Simulation summary

revPBE+D3 run on rock-salt YbTe finished: unit-cell parameter a = 6.154 Å [observed: a = 6.34 Å (NaCl type)]
AM05 run on orthopyroxene-type MnGeO3 (remark: in its own antiferromagnetic order) finished: total magnetic moment per atom = 0.00 μ_B/atom
DD-r²SCANH with spin-orbit coupling run on Ga2Sn2S5 (Pna21, #33), single point on the r2SCAN geometry finished: theoretical bandgap energy = 2.55 eV [observed: Ga2Sn2S5 (orthorhombic): band gap = 2.02 eV]
HSE06 run on pyrochlore Y2Ti2O7 finished: theoretical min. direct gap = 4.55 eV